Task: estimate the r2SCAN result for a Si–B defect pair (Si_Al–B_Al) in Al1 N1 (global-minimum configuration found for each charge state) (remark: not checked against measurements).
Answer: transition level above valence band (0/-1) 4.62 eV, pressure coefficient of the transition level's height above the valence band (0/-1) 17 meV/GPa and pressure coefficient of the transition level's depth below the conduction band (0/-1) 25 meV/GPa

Task: estimate the DD-r2SCAN result for a H–vacancy defect pair (H_i–V_N) in B1 N1 (F-43m) (global-minimum configuration found for each charge state) (remark: not checked against measurements).
Answer: transition level above valence band (+1/0) 3.92 eV, pressure coefficient of the transition level's height above the valence band (+1/0) -4 meV/GPa and pressure coefficient of the transition level's depth below the conduction band (+1/0) 8 meV/GPa

Q: What does r2SCAN+rVV10 give for monolayer penta-PdS2 (free-standing) containing Sn_S (remark: such values missed their lab check)?
A: The transition level above valence band (0/-1) is 1.29 eV, the transition level below conduction band (0/-1) is 0.15 eV and the transition level relative to the vacuum level (0/-1) is -4.46 eV.

Q: What does r2SCAN with HSE06 band edges give for S on O's site in wurtzite BeO (P63mc) (remark: an unsure finite-size correction; the carriers may be the host's own; a charge may not be stable; the host's gap may be too narrow)?
A: The transition level above valence band (+4/+3) is 0.53 eV, the transition level below conduction band (+4/+3) is 9.04 eV, the transition level above valence band (+3/+2) is 0.62 eV and the transition level below conduction band (+3/+2) is 8.94 eV.

Task: estimate the HSE06 result for C on Ti's site in tetragonal BaTiO3 (P4mm) (remark: the perfect host is probably unstable at 0 K; the host's gap is unsure).
Answer: transition level above valence band (+4/+3) 0.44 eV and transition level below conduction band (+4/+3) 2.92 eV

Task: estimate the HSE06 result for O interstitial in an amorphous In-Zn mixed oxide (In:Zn = 2:1 by moles of metal) (at a site where it rests at charge 0 as a peroxide ion, with O bonded to Zn at 1.96 Å, In at 2.20 Å, In at 2.56 Å, and O bonded to Zn at 2.03 Å, In at 2.23 Å) (remark: a learned potential made the glass; not checked against measurements, and a related check on crystals missed; one site in one model).
Answer: transition level above valence band (0/-2) 1.41 eV

Q: What does HSE06 give for Fe on Mg's site in MgO (Fm-3m) (remark: less sure for a partly filled d or f shell; the host's gap may be too narrow; this method missed its lab check)?
A: The transition level above valence band (+1/0) is 2.96 eV, the transition level below conduction band (+1/0) is 3.58 eV, the transition level above valence band (0/-1) is 6.03 eV and the transition level below conduction band (0/-1) is 0.50 eV.

Task: estimate the r2SCAN with HSE06 band edges result for substitutional Mo on the Pb site in O6 Pb2 Ti1 Zr1 (R3m) (3a site, CN = 9 (O), d_avg = 2.77 Å) (remark: a lower state may be missing; less sure for a partly filled d or f shell; the host's gap is unsure).
Answer: transition level above valence band (+4/+3) 1.84 eV, transition level below conduction band (+4/+3) 2.03 eV, transition level above valence band (+3/+2) 2.11 eV, transition level below conduction band (+3/+2) 1.77 eV, transition level above valence band (+2/+1) 2.43 eV and transition level below conduction band (+2/+1) 1.45 eV

Q: What does HSE06 give for interstitial P in corundum (Al2O3) (remark: a lower state may be missing; not converged with the cell's size; the host's gap may be too narrow; this method missed its lab check)?
A: The transition level above valence band (-1/-3) is 6.89 eV and the transition level below conduction band (-1/-3) is 1.22 eV.

Task: estimate the HSE06 result for Na on Ga's site in wurtzite GaN (P63mc) (in its lowest form at each charge) (remark: not checked against measurements).
Answer: transition level above valence band (0/-1) 0.89 eV, pressure coefficient of the transition level's height above the valence band (0/-1) -3 meV/GPa and pressure coefficient of the transition level's depth below the conduction band (0/-1) 41 meV/GPa

Q: What does HSE06 give for interstitial N in 4H-SiC (spin magnetic moments of 1 and 0 μB in charge states 0 and -1, respectively, metastable in charge state 0)?
A: The transition level above valence band (0/-1) is 1.80 eV and the transition level below conduction band (0/-1) is 1.34 eV.

Task: estimate the HISS result for a vacancy–vacancy defect pair (V_O–V_Ga) in Ga1 In1 O4 Zn1 (P2/m) (cation-ordered structure, O site coordinated by 2 Ga + 2 Zn (mean distance 1.99 Å), total magnetic moment 1 μB for q = 0 and 0 μB for q = -1) (remark: this method missed its lab check).
Answer: transition level above valence band (0/-1) 1.67 eV and transition level below conduction band (0/-1) 2.38 eV

Q: What does HSE06 give for in-plane N_Se + V_Se pair in a suspended 2H-WSe2 monolayer (remark: such values missed their lab check)?
A: The transition level above valence band (+1/0) is -0.17 eV, the transition level below conduction band (+1/0) is 2.25 eV, the transition level relative to the vacuum level (+1/0) is -5.65 eV, the transition level above valence band (0/-1) is 0.74 eV, the transition level below conduction band (0/-1) is 1.34 eV and the transition level relative to the vacuum level (0/-1) is -4.74 eV.

Task: estimate the HISS result for substitutional Bi on the Si site in β-Si3N4 (net spin moment: 0 μB for charge +1, 1 μB for charge 0) (remark: one charge is never the lowest (negative U); this method missed its lab check).
Answer: transition level above valence band (+1/0) 2.75 eV and transition level below conduction band (+1/0) 3.88 eV

Q: What does HSE06 give for an adatom of Ni on free-standing monolayer InSe (remark: the same atoms are lower as another defect; such values missed their lab check)?
A: The transition level above valence band (+1/0) is 1.68 eV, the transition level below conduction band (+1/0) is 0.59 eV, the transition level relative to the vacuum level (+1/0) is -4.75 eV, the transition level above valence band (0/-1) is 2.02 eV, the transition level below conduction band (0/-1) is 0.25 eV and the transition level relative to the vacuum level (0/-1) is -4.41 eV.

Task: estimate the r2SCAN result for an extra molybdenum atom in a borosilicate glass with four B to 15 Si atoms (ground-state site in each structural model, averaged over models) (remark: not checked against measurements; the glass is a bond-switching model; inside a band).
Answer: transition level above valence band (+3/+2) -0.20 eV

Q: What does r2SCAN+rVV10 + spin-orbit coupling give for Janus 2H MoSSe monolayer (no substrate) with substitutional S_Mo (remark: an unsure charge correction; such values missed their lab check)?
A: The transition level above valence band (-1/-2) is 2.24 eV, the transition level below conduction band (-1/-2) is -0.65 eV and the transition level relative to the vacuum level (-1/-2) is -3.57 eV.

Q: What does HSE06 give for substitutional P on the O site in ferroelectric orthorhombic HfO2 (at the 4a Wyckoff position with 3 Hf + 1 O neighbours, average distance 2.21 Å) (remark: the host's gap may be too narrow; not checked against measurements)?
A: The transition level above valence band (+3/+1) is 2.83 eV, the transition level below conduction band (+3/+1) is 3.24 eV, the transition level above valence band (+1/-1) is 3.32 eV and the transition level below conduction band (+1/-1) is 2.75 eV.

Task: estimate the HSE06 result for substitutional N on the O site in amorphous In-Zn-O (In:Zn = 1:2) (on a fourfold-coordinated O site with Zn (1.96, 2.03 Å) and In (2.06, 2.46 Å) neighbors in the defect-free host) (remark: a learned potential made the glass; not checked against measurements, and a related check on crystals missed; one site in one model).
Answer: transition level above valence band (+1/-1) 1.38 eV

Task: estimate the r2SCAN result for interstitial Mg in amorphous AlN (ground-state site in each structural model, averaged over models) (remark: not checked against measurements; a learned potential made the glass; a charge between them is left out, as it didn't stay on the guest).
Answer: transition level above valence band (+2/0) 1.76 eV

Q: What does dielectric-dependent range-separated hybrid r2SCAN give for Ti adatom on freestanding monolayer 1T-HfS2 (remark: such values missed their lab check)?
A: The transition level above valence band (-1/-2) is 2.85 eV, the transition level below conduction band (-1/-2) is 0.21 eV and the transition level relative to the vacuum level (-1/-2) is -4.65 eV.

Task: estimate the DD-RSH-CAM result for substitutional P on the Ge site in α-quartz GeO2 (remark: a lower state may be missing; the host's gap may be too wide; this method missed its lab check).
Answer: transition level above valence band (+1/-1) 7.81 eV and transition level below conduction band (+1/-1) 0.85 eV

Q: What does G0W0@r2SCAN + r2SCAN+rVV10 relaxation energies give for interstitial B in 2H-MoS2 (P63/mmc) (remark: a lower state may be missing; not converged with the cell's size; not checked against measurements)?
A: The transition level above valence band (+1/-1) is 0.64 eV.

Q: What does r2SCAN+rVV10 with HSE06 band edges give for substitutional Ta on the In site in In1 Sb1 (remark: an unsure finite-size correction; spin-orbit coupling matters here, and is left out; less sure for a partly filled d or f shell; a charge may not be stable; this method missed its lab check)?
A: The transition level above valence band (+2/+1) is 0.02 eV, the transition level below conduction band (+2/+1) is 0.34 eV, the transition level above valence band (+1/0) is 0.22 eV and the transition level below conduction band (+1/0) is 0.14 eV.